{"formula": "PdNi", "sg": "P-6m2", "xc": "revTPSS", "near-Fermi-level density of states (DOS, window half-width ≈ 0.2 eV) [states/eV per atom]": 1.818, "spin polarization around the Fermi energy [%]": -82.65, "largest local magnetic moment (spin contribution) [μB]": 0.830}
{"formula": "CaLaTa2O6", "sg": "Fm-3m", "xc": "optB88-vdW", "near-Fermi-level density of states (DOS, window half-width ≈ 0.2 eV) [states/eV per atom]": 0.349}
{"formula": "NbW₅", "sg": "Cmmm", "xc": "DFT (PBEsol)", "near-Fermi-level density of states (DOS, window half-width ≈ 0.2 eV) [states/eV per atom]": 0.430}
{"formula": "TiWO4", "sg": "Cmmm", "case": "-2.4% biaxial strain in the (001) plane", "xc": "r2SCAN meta-GGA", "near-Fermi-level density of states (DOS, window half-width ≈ 0.2 eV) [states/eV per atom]": 0.634}
{"formula": "MnCoNiAl", "sg": "P4mm", "xc": "DFT (PBEsol)", "near-Fermi-level density of states (DOS, window half-width ≈ 0.2 eV) [states/eV per atom]": 0.510, "spin polarization around the Fermi energy [%]": 35.00, "largest local magnetic moment (spin contribution) [μB]": 3.027}
{"formula": "η-Sn₄Au", "sg": "Ccce", "case": "+1% biaxial (001) strain at constant perpendicular cell length", "xc": "r2SCAN meta-GGA", "near-Fermi-level density of states (DOS, window half-width ≈ 0.2 eV) [states/eV per atom]": 0.419, "total energy per atom referenced to zero strain [meV/atom]": 2.263, "average in-plane stress (tensile positive) [GPa]": 1.303}
{"formula": "PdIr₃GeSi₃", "sg": "Pm", "xc": "revPBE", "near-Fermi-level density of states (DOS, window half-width ≈ 0.2 eV) [states/eV per atom]": 0.236}
{"formula": "ordered GaSn₀.₇₅Si₀.₂₅", "sg": "I-42m", "xc": "RPBE", "remark": "doubtful", "near-Fermi-level density of states (DOS, window half-width ≈ 0.2 eV) [states/eV per atom]": 0.422}
{"formula": "Mn₂PdAgAs₂", "sg": "P-4m2", "xc": "DFT (PBE)", "remark": "not the ground state", "near-Fermi-level density of states (DOS, window half-width ≈ 0.2 eV) [states/eV per atom]": 0.517, "spin polarization around the Fermi energy [%]": -27.83, "largest local magnetic moment (spin contribution) [μB]": 4.407}
{"formula": "nickel monosilicide (NiSi)", "sg": "Pmmn", "xc": "r2SCAN meta-GGA", "near-Fermi-level density of states (DOS, window half-width ≈ 0.2 eV) [states/eV per atom]": 0.257, "avg. Fermi velocity vF [10⁵ m/s]": 6.107}
{"formula": "TiNbSr₂O₆", "sg": "P4/mmm", "xc": "DFT (PBE)", "near-Fermi-level density of states (DOS, window half-width ≈ 0.2 eV) [states/eV per atom]": 0.204}
{"formula": "GaBNAs", "sg": "P3m1", "case": "pressure: 0.5 GPa", "xc": "rev-vdW-DF2", "near-Fermi-level density of states (DOS, window half-width ≈ 0.2 eV) [states/eV per atom]": 0.216}
{"formula": "Ni₂CoFe", "sg": "Cm", "case": "under biaxial strain of +1% in the (001) plane", "xc": "DFT-LDA", "remark": "doubtful", "near-Fermi-level density of states (DOS, window half-width ≈ 0.2 eV) [states/eV per atom]": 1.055, "avg. Fermi velocity vF [10⁵ m/s]": 2.550, "spin polarization around the Fermi energy [%]": -54.89, "largest local magnetic moment (spin contribution) [μB]": 2.379, "total energy per atom referenced to zero strain [meV/atom]": 2.331}
{"formula": "NbSSe", "case": "2D form, +1% in-plane biaxial strain", "xc": "DFT (PBEsol)", "near-Fermi-level density of states (DOS, window half-width ≈ 0.2 eV) [states/eV per atom]": 0.910, "total energy per atom referenced to zero strain [meV/atom]": 2.338, "mean in-plane stress (σxx + σyy)/2 (negative in compression) [N/m]": 1.353}
{"formula": "ordered Hf₀.₅Ti₀.₅N", "sg": "P-6m2", "xc": "SCAN", "near-Fermi-level density of states (DOS, window half-width ≈ 0.2 eV) [states/eV per atom]": 0.269}
{"formula": "CuNiSe₂S₂", "sg": "P2/m", "case": "uniaxial strain ∥ [001]: +1.5%, transverse dimensions constant", "xc": "DFT (PBEsol)", "near-Fermi-level density of states (DOS, window half-width ≈ 0.2 eV) [states/eV per atom]": 0.549, "total energy per atom referenced to zero strain [meV/atom]": 1.426, "uniaxial tensile stress (negative in compression) [GPa]": 2.002}
{"formula": "WCu", "sg": "P4/mmm", "xc": "DFT (PBE)", "near-Fermi-level density of states (DOS, window half-width ≈ 0.2 eV) [states/eV per atom]": 0.812, "avg. Fermi velocity vF [10⁵ m/s]": 4.758}
{"formula": "hexagonal close-packed cadmium", "case": "under biaxial strain of +2% in the (0001) plane", "xc": "DFT (PBE)", "near-Fermi-level density of states (DOS, window half-width ≈ 0.2 eV) [states/eV per atom]": 0.324, "average in-plane stress (tensile positive) [GPa]": 1.518}
{"formula": "ZrHfCr₂N₄", "sg": "Cmmm", "case": "-4.5% biaxial (001) strain at constant perpendicular cell length", "xc": "SCAN", "near-Fermi-level density of states (DOS, window half-width ≈ 0.2 eV) [states/eV per atom]": 0.274, "spin polarization around the Fermi energy [%]": -8.47, "largest local magnetic moment (spin contribution) [μB]": 2.525}
{"formula": "Au2PbP2", "sg": "Cmcm", "xc": "DFT (PBEsol)", "near-Fermi-level density of states (DOS, window half-width ≈ 0.2 eV) [states/eV per atom]": 0.330}
{"formula": "NbSiC2", "sg": "R3m", "xc": "DFT (PBEsol)", "near-Fermi-level density of states (DOS, window half-width ≈ 0.2 eV) [states/eV per atom]": 0.459, "avg. Fermi velocity vF [10⁵ m/s]": 3.417}
{"formula": "lutetium tritelluride (LuTe₃)", "case": "2D form", "xc": "r2SCAN meta-GGA", "near-Fermi-level density of states (DOS, window half-width ≈ 0.2 eV) [states/eV per atom]": 0.293}
{"formula": "TlH", "sg": "Fm-3m", "xc": "revPBE", "near-Fermi-level density of states (DOS, window half-width ≈ 0.2 eV) [states/eV per atom]": 0.237, "avg. Fermi velocity vF [10⁵ m/s]": 11.29}
{"formula": "WVS₂Se₂", "sg": "P3m1", "case": "constrained to the TaWS₂Se₂ lattice", "xc": "PBE+D3(BJ)", "near-Fermi-level density of states (DOS, window half-width ≈ 0.2 eV) [states/eV per atom]": 0.250, "spin polarization around the Fermi energy [%]": -56.26, "largest local magnetic moment (spin contribution) [μB]": 0.810}
{"formula": "Pb2TeS", "sg": "Imma", "xc": "DFT (PBEsol)", "near-Fermi-level density of states (DOS, window half-width ≈ 0.2 eV) [states/eV per atom]": 0.235}
{"formula": "LiBa₂SbO₄", "sg": "P4/mmm", "xc": "DFT-LDA", "near-Fermi-level density of states (DOS, window half-width ≈ 0.2 eV) [states/eV per atom]": 0.414}
{"formula": "zirconium ditelluride (ZrTe₂)", "sg": "P-3m1", "xc": "vdW-DF-C09", "near-Fermi-level density of states (DOS, window half-width ≈ 0.2 eV) [states/eV per atom]": 0.317, "avg. Fermi velocity vF [10⁵ m/s]": 5.356, "Drude plasma energy ħω_p averaged over directions [eV]": 3.039, "basal-plane Drude plasma energy ħω_p [eV]": 3.390, "c-axis Drude plasma frequency [eV]": 2.175, "directionally averaged resistivity–mean free path product [10⁻¹⁶ Ω m²]": 31.22}
{"formula": "gallium telluride (GaTe)", "sg": "P6₃/mmc", "case": "constrained to the GaSe lattice", "xc": "PBE+D4", "near-Fermi-level density of states (DOS, window half-width ≈ 0.2 eV) [states/eV per atom]": 0.051}
{"formula": "TiTaRuCu", "sg": "F-43m", "case": "at 4 GPa", "xc": "optB88-vdW", "near-Fermi-level density of states (DOS, window half-width ≈ 0.2 eV) [states/eV per atom]": 0.809, "avg. Fermi velocity vF [10⁵ m/s]": 2.702}
{"formula": "NiCoFe", "sg": "Pmm2", "xc": "DFT (PBEsol)", "near-Fermi-level density of states (DOS, window half-width ≈ 0.2 eV) [states/eV per atom]": 0.756, "spin polarization around the Fermi energy [%]": -58.58, "largest local magnetic moment (spin contribution) [μB]": 2.644}
{"formula": "HfMoP₂", "sg": "P-3m1", "case": "uniaxial [11-20] strain of +2.4%", "xc": "optB88-vdW", "near-Fermi-level density of states (DOS, window half-width ≈ 0.2 eV) [states/eV per atom]": 0.468, "total energy per atom referenced to zero strain [meV/atom]": 5.083, "uniaxial tensile stress (negative in compression) [GPa]": 3.942}
{"formula": "InAlBi2", "sg": "R-3m", "xc": "DFT (PBE)", "near-Fermi-level density of states (DOS, window half-width ≈ 0.2 eV) [states/eV per atom]": 0.582, "avg. Fermi velocity vF [10⁵ m/s]": 8.695}